Computed values

Compound  Space group  System  Method  Remark  Result
B2 PdCu  Pm-3m  -  DFT (PBEsol)  -  mean Fermi speed 3.686 10⁵ m/s; Hill shear modulus 53.34 GPa; Young's modulus (Voigt–Reuss–Hill average) 146.0 GPa; elastic tensor component C<sub>11</sub> 208.8 GPa; elastic tensor component C<sub>12</sub> 173.1 GPa; elastic tensor component C<sub>44</sub> 106.4 GPa
nickeline (nickel monoarsenide)  -  -  DFT (PBEsol)  doubtful  mean Fermi speed 5.382 10⁵ m/s
CsCl-type cobalt monoaluminide  -  -2% strain applied along the [001] axis  DFT (PBEsol)  doubtful  mean Fermi speed 2.902 10⁵ m/s
CuAu3  Pm-3m  on the lattice of LiAu3  DFT-LDA  -  mean Fermi speed 8.193 10⁵ m/s; Hill shear modulus 36.87 GPa; Young's modulus (Voigt–Reuss–Hill average) 103.6 GPa; elastic tensor component C<sub>11</sub> 213.2 GPa; elastic tensor component C<sub>12</sub> 167.5 GPa; elastic tensor component C<sub>44</sub> 50.81 GPa
hexagonal close-packed rhenium  -  -  AM05  doubtful  mean Fermi speed 5.177 10⁵ m/s
LiGa  Fd-3m  -  vdW-DF2  -  mean Fermi speed 8.257 10⁵ m/s
rock-salt zinc monoselenide  -  -  optB88-vdW  -  mean Fermi speed 4.491 10⁵ m/s; energy relative to zinc blende 216.6 meV/atom
D022 vanadium trialuminide  I4/mmm  biaxially strained by +1% in the (001) plane  LAK  -  mean Fermi speed 2.271 10⁵ m/s
trinickel silicide  Pm-3m  at 6 GPa  r2SCAN meta-GGA  -  mean Fermi speed 1.745 10⁵ m/s; intraband plasma frequency ω<sub>p</sub> (isotropic average) 2.011 eV; (ρλ)_avg over directions 22.35 10⁻¹⁶ Ω m²
L12 YIn<sub>3</sub>  -  at 2 GPa  DFT (PBEsol)  doubtful  mean Fermi speed 7.063 10⁵ m/s
bcc metallic silver  -  -  DFT (PBEsol)  -  mean Fermi speed 13.73 10⁵ m/s; ΔE vs. FCC 41.68 meV/atom
barium monosilicide  Cmcm  same cell size and shape as SrSi  DFT (PBE)  -  mean Fermi speed 2.920 10⁵ m/s